Calculated properties

In2GaAlO6 [Cm] | PBE | hole effective mass m_h* harmonically averaged over directions: 2.451 m₀
LaHfNO2 [I2_12_12_1] | PBEsol | mean atomic volume: 13.7 Å^3/atom
K2Te3 [Pnma], +2.4% [010]/[001] shear strain | PBEsol | hole effective mass m_h* harmonically averaged over directions: 1.260 m₀ | strain energy: 0.439 meV per atom | shearing stress: 0.167 GPa
In2Al2N3Sb [P3m1], biaxial ε_∥ = -1%, (0001) plane | r2SCAN+D3(BJ) | mean atomic volume: 16.1 Å^3/atom
Co3Cu2 [Immm], -0.8% [100] uniaxial strain | LDA | calculated electronic band gap: 0.00 eV
W3MoS3Se5 [P3m1], biaxial ε_∥ = -3.6%, (0001) plane | HSE06@PBE | calculated E_g (direct): 1.606 eV
ZrSiGe2S8 [Immm] | PBEsol | calculated electronic band gap: 0.00 eV
InGaNAs [Pmm2] | LDA | D(E) averaged from about 0.2 eV below to about 0.2 eV above E_F: 0.247 states/eV per atom | mean Fermi velocity ⟨v_F⟩: 5.218 10⁵ m/s
La2Ru3Fe3Si4 [P2/m], -1.5% [010] uniaxial strain, lateral dimensions fixed | MACE-MPA-0 (machine-learned potential) | strain energy: 2.001 meV per atom | uniaxial stress σ (positive in tension): -2.617 GPa
ScAlO3 [Imma] | rigid-ion Morse (force field) (remark: without LO-TO splitting) | highest optical phonon frequency at Γ: 854 cm⁻¹
Ge9SnSi2 [Cm] | GFN1-xTB (tight binding) | mean atomic volume: 24.4 Å^3/atom
tetragonal WSi2 [I4/mmm], biaxial ε_∥ = -2.4%, (001) plane | LDA | D(E) averaged from about 0.2 eV below to about 0.2 eV above E_F: 0.094 states/eV per atom | strain energy: 28.26 meV per atom | mean in-plane normal stress in the tension-positive convention: -14.43 GPa
LaBi2O4Cl [P4/mmm], +2.25% [110]/[001] shear strain | PBEsol | mean nearest-neighbour distance: 2.397 Å | smallest first-neighbour distance of lanthanum: 2.472 Å | largest La–ligand distance in the first coordination shell: 2.479 Å
Sn2Se3S [Cm] | r2SCAN+rVV10 | calculated electronic band gap: 1.05 eV
Hf3Sn3N8 [R-3m], (11-20) biaxial strain, ε_∥ = +2%, ε_⊥ = 0 | PBE | calculated electronic band gap: 0.00 eV
WMo3S8, sheet, +3% uniaxial strain along a shortest lattice vector | GFN1-xTB (tight binding) | hole effective mass m_h* harmonically averaged over directions: 1.075 m₀ | strain energy: 6.934 meV per atom | σ_2D (uniaxial, tensile positive): 2.329 N/m
SnGe2SiO8 [Immm] | SevenNet-0 (machine-learned potential) | arithmetic mean of the Voigt and Reuss shear moduli: 103.3 GPa | VRH-averaged elastic modulus E: 263.9 GPa
Nb3AsP2 [Cm] | PBEsol | E_form: -0.98 eV/atom
AuFeOSe [Cmme] | LDA (remark: doubtful: it includes the strain energy of another functional's geometry) | E_form: -0.29 eV/atom
CsCl-type LaAg | LDA | D(E) averaged from about 0.2 eV below to about 0.2 eV above E_F: 1.065 states/eV per atom | mean Fermi velocity ⟨v_F⟩: 4.751 10⁵ m/s
In6N5P [Cm] | GFN1-xTB (tight binding) | Debye temperature (elastic): 256.7 K
TaW [Cmmm] | EAM (force field) | arithmetic mean of the Voigt and Reuss shear moduli: 104.6 GPa | VRH-averaged elastic modulus E: 275.0 GPa | Poisson's ratio ν_H in the Hill approximation: 0.315 | polycrystalline longitudinal elastic wave velocity v_l: 4.628 km s⁻¹ | aggregate shear-wave velocity V_S: 2.406 km s⁻¹ | Debye temperature (elastic): 313.2 K
Na2BaV4O12 [P4/mmm] | r2SCAN | largest atomic spin magnetic moment: 0.000 μ_B
Ba2InSbO6 [P4/mmm] | r2SCAN+rVV10 | E_form: -2.43 eV/atom